DFT results

formula & system & theory & remark & surface stress f along the 5.11 Å cell axis (f > 0 for tension) [N/m] & transverse surface stress (90° to the 5.11 Å cell axis, tensile > 0) [N/m] & absolute shear surface stress along the 5.11 Å lattice vector [N/m] \\
\hline
freestanding Hf$_{0.5}$Zr$_{0.5}$O$_2$ membrane with (001) faces and 6 cation layers, derived from the monoclinic P21/c polymorph & ordering: alternating Hf/Zr planes, surface substitution: O → 2 F, substitutions per face per cell: 2, cell area: 27 Å² & r²SCAN+rVV10 & not checked against measurements & -0.55 & -0.66 & 1.40 \\